WC (space group #187), freestanding 1.86-nm-diameter nanowire oriented along the [21̄1̄0] direction, 76 atoms per unit cell, composition W₃₈C₃₈, T = 300 K, transport along the wire axis | RPBE on rescaled r²SCAN geometries (remark: not checked against measurements) | G_ball: 16.6 G₀ | ballistic Landauer conductance per cross-sectional area G/A: 0.467 ×10¹⁵ S/m² | ratio of ballistic conductance per cross-sectional area to that of the bulk: 1.70 | bulk-normalized conductivity (CRTA, same τ as bulk): 1.18 | ratio of majority-spin to total ballistic conductance: 50 %
gaseous carbon tetrachloride (CCl4), C atom (bonded to 4 Cl), molecule in isolation | CCSD(T) with a fixed core hole on r²SCAN+rVV10 geometries | C 1s BE shift from C with 4 bonded H neighbors in CH₄ vapor: 5.53 eV
Hf at the Σ17 (530)[001] symmetric tilt boundary in bcc Mo, solute concentration at the boundary of 1 atom/0.87 nm² | RPBE (remark: only its sign in r2SCAN was checked against measurements) | Rice-Wang change in cleavage work per impurity atom (negative when embrittling), impurity left in place on cleavage: -0.02 eV
hydroxylated monoclinic HfO2(001), with 7.6 bridging OH per nm², then modified (OH replaced by Cl: 5.7 per nm²), recoil ejection of HfCl from the surface, kick along the outward normal to the group HfCl as a whole with ligands that it shared with its neighbours, which has 4 Hf-O, 1 Hf-Cl and 1 Cl-Hf bonds to the surface and whose Hf lies 2.52 Å below the highest atom, 1.06 nm² cell at 0 K, one trajectory after a recoil of 13.77 eV, the departing fragment being the kicked atoms with any ligands that hung on them, less any that have broken away | r²SCAN molecular dynamics (remark: may be off, as the trajectory didn't conserve energy well) | local magnetic moment of the ejected fragment (atomic spheres) at 247.3 fs: 0.00 μB | local magnetic moment of the ejected fragment (atomic spheres) at 414.84 fs: 0.00 μB | local magnetic moment of the ejected fragment (atomic spheres) at 575.34 fs: 0.00 μB
Si, substitutional platinum atom complexed with a substitutional indium atom, charge 0, spin 1/2, about Cs symmetry, nucleus: Si with 3 Si at 2.32 to 2.34 Å and 1 In at 2.54 Å, 6.22 Å from the atom with the most spin | PBEsol on HSE06 geometries | Voronoi spin population of the atom: 0.051 electrons
the reaction AlCpI* → AlI* + (Cp)* on Al/Cu-terminated η2-CuAl(001) (axes b < c < a) | harmonic transition-state theory on optB88-vdW//rev-vdW-DF2 (remark: the same calculation in rev-vdW-DF2 missed its lab check on barriers; the saddle has no imaginary mode on a rigid slab) | 300 °C reverse rate constant per site at unit coverages, log10(k/s⁻¹): 7.3
amorphous InZnO_x (In/Zn = 2/1), O atom (neighbours In at 2.12 Å (which has 5 O), In at 2.13 Å (5 O), In at 2.42 Å (5 O), In at 2.49 Å (6 O); 2.44 Å from the defect) at an O vacancy (charge +2; the missing O was bonded to 4 In; nearest metals In at 2.4 Å, In at 2.4 Å, In at 2.7 Å, In at 2.9 Å and Zn at 3.6 Å) | r2SCAN (remark: such values missed their lab check; a learned potential made the glass) | oxygen-17 quadrupolar coupling C_Q: 4.62 MHz | quadrupolar asymmetry parameter η_Q: 0.23
amorphous InGaO_x (In/Ga = 1/1), In atom (bonded to 6 O; 3.83 Å from the defect) at an O vacancy holding one H (charge +1; as H on metal; the missing O was bonded to 1 In and 2 Ga; nearest metals Ga at 1.6 Å, In at 2.2 Å, Ga at 2.8 Å, In at 3.4 Å and Ga at 3.6 Å) | HSE06 on r²SCAN geometries (remark: such values missed their lab check, which had only other elements; a learned potential made the glass; includes a lasting rearrangement of the glass) | ¹¹⁵In quadrupolar coupling constant C_Q: 367 MHz
rutile TiO₂ (space group #136), cobalt-for-titanium substitution, charge +1, spin 1, about C1 symmetry, nucleus: Ti with 6 O at 1.82 to 2.17 Å, 2.17 Å from the atom with the most spin | PBEsol on HSE06 geometries (remark: this charge is never the stable one) | Voronoi spin population of the atom: -0.010 electrons
HCOOH on Ir(111) with 7.8 preadsorbed Cl atoms per nm², periodic surface cell of 1.03 square nanometres | r²SCAN+rVV10//rev-vdW-DF2 (remark: the same calculation in rev-vdW-DF2 missed its lab check on clean surfaces; the search may have missed a lower arrangement of the layer; it binds differently on the clean surface) | ΔE_ads relative to the clean surface (positive = weaker adsorption): 0.61 eV
alpha-Al₂O₃ (space group #167), oxygen self-interstitial complexed with an yttrium-for-aluminum substitution, charge 0, C1 symmetry, local vibrational mode: the 2nd highest of 2, mainly a stretch of Al-O | r2SCAN (remark: its lab check passed, but had no case like this; may lie within the host's longitudinal optical band) | Δω_harm (¹⁶O → ¹⁸O at the defect O): -6.7 1/cm
amorphous InZnO_x (In/Zn = 1/3), Zn atom (bonded to 6 O at 2.08 to 2.41 Å), undefected host, quenched structure no. 5 | LAK on r²SCAN geometries (remark: such values missed their lab check; a learned potential made the glass) | ⁶⁷Zn quadrupole coupling constant (C_Q): 13.2 MHz
baddeleyite (ZrO₂), iridium-for-zirconium substitution, total spin moment of 4 μB in the +3 charge state and 3 μB in the +2 charge state | HSE06 (remark: the spin is unsure) | configuration-coordinate difference ΔQ between the q = +3 and q = +2 equilibrium geometries: 2.50 amu^½ Å | largest atom displacement on changing charge state, +3/+2: 0.14 Å
a shorted capacitor of wurtzite Al0.67Sc0.33N (0001) between Ti-ended TiN(111) electrodes, 8 cation planes thick, ordered alloy with zigzag chains of the rarer cation, rock-salt TiN strained to fit the film, abrupt single-domain model, polarized from bottom to top, with one N vacancy in the layer of cation plane 5 from the bottom, one per 55 Å², neutral cell, planes counted from the interface that the polarization points away from | r²SCAN+rVV10 (remark: not checked against measurements; the electrode is strained by up to 5.6%) | mean Bader charge per cation in cation plane 7: 2.22 e | mean Bader charge per cation in cation plane 8: 1.70 e
Ge(100)-(2×1) with one OH and one H on each dimer (OH all on the same side of the row) and adsorbed F₂, coverage 0.78 per nm², reacted: split into 2 × F (on Ge), 1 F-F bond opened | ωB97M-V//r²SCAN+rVV10 (remark: not checked against measurements) | energy of reactive adsorption from the gas phase, negative for exothermic adsorption: -6.60 eV
Aurivillius-phase SrBi₂Ta₂O₉ (space group #36), iridium-for-bismuth substitution | G0W0@r²SCAN + r²SCAN relaxation energies (remark: spin-orbit coupling matters here, and is left out; less sure for a partly filled d or f shell; the host's gap is unsure; not converged with the cell's size; not checked against measurements) | (+/0) level relative to the valence band maximum: 2.02 eV
fluorinated bixbyite Y2O3(111), with 3.1 F per nm², reaction Y* + CO(g) → Y(CO)* at a top Y atom (originally bonded to 3 O and 3 F), 1.94 nm² cell | RPBE//r²SCAN+rVV10 (remark: not checked against measurements; a state may be metastable) | energy change on ligand uptake: 0.13 eV
GaN, zinc-for-gallium substitution complexed with a cadmium-for-gallium substitution, total spin moment of 2 μB in the 0 charge state and 1 μB in the -1 charge state | r2SCAN (remark: depends on the cell's size; such barriers missed their lab check, and real ones can be far lower) | activation barrier for capture of a hole at charge -1, Marcus model: 0.00 eV
amorphous InGaO_x (In/Ga = 3/1), O atom (neighbours In at 2.06 Å (which has 6 O), In at 2.11 Å (6 O), In at 2.20 Å (6 O), In at 2.27 Å (5 O)), defect-free quenched configuration #5, spectral broadening 1 eV, measured ZnO peak used as the energy calibration standard | r²SCAN with half a core hole (remark: not checked against measurements; a learned potential made the glass) | O K-edge absorption intensity at the top of peak 1 of 3 (as a cross section): 1.22 Mb | O K-edge absorption cross section at the 2nd of 3 peaks: 0.96 Mb | σ_peak (O K-edge XAS, peak 3 of 3): 0.65 Mb
Ti substituting for Mo at the coincidence interface of tetragonal MoSi2(110) with Ti-terminated TiN(111), solute coverage 1 atom per 0.71 nm², 4:9 coincidence cell, 0.1° rotation, TiN strained 0.9% and 0.6% | PBEsol (remark: not checked against measurements; an idealized interface, with no sites tried inside the TiN) | min E_seg vs. substitutional solute in bulk MoSi₂ (E_seg < 0: segregation favored): -0.16 eV
gas-phase reaction LaCp2(NH2) → LaCp2 + NH2 | a collision-limit estimate on r²SCAN-D4//PBE0-D3(BJ) (remark: not checked against measurements) | maximum possible log10 k∞ at 200 °C, k∞ in s⁻¹: -23.4 | maximum possible log10 k∞ at 300 °C, k∞ in s⁻¹: -16.2 | maximum possible log10 k∞ at 400 °C, k∞ in s⁻¹: -11.2
Al₂SbAs (space group #115), carbon-for-aluminum substitution, ordered phase of the alloy | r²SCAN+rVV10 | unpaired electron number in the q = +1 state: 0.0 | unpaired electron number in the q = 0 state: 1 | unpaired electron number in the q = -1 state: 0.0 | C local moment for q = 0 (PAW sphere): 0.12 μB
the aqueous cleavage of the Zr-O bond of Zr(OH)3-OZr(OH)3 (a cluster model of ZrO2) by acid hydrolysis with H3O⁺, 6 further explicit waters, etchant at 1 mol/L, hydrolysis | r²SCAN-D4/SMD//B3LYP-D4 (remark: this method missed its lab check; the metal has fewer neighbors than in many solids, so may react far more easily than its film; the metal may hold too few waters; ωB97M-V's barriers on metals are below measured ones; forms with a further bridge, which can be much lower, were left out) | Gibbs free energy barrier at 25 °C (largest rise from the reactants or any preceding minimum): 59.5 kJ mol⁻¹ | lg(k/s⁻¹) per bond from Eyring theory at 25 °C and c(etchant) = 1 mol/L: 2.4
amorphous GaZnO_x (Ga/Zn = 5/1), O atom (bonded to 3 Ga; 3.04 Å from the defect) at interstitial H (charge -1; as H on metal; nearest metals Zn at 1.6 Å, Ga at 1.7 Å, Ga at 3.0 Å, Ga at 3.1 Å and Ga at 3.6 Å) | LAK on r²SCAN geometries (remark: such values missed their lab check; a learned potential made the glass; usually not the lowest form at this charge) | oxygen-17 quadrupolar coupling C_Q: 5.89 MHz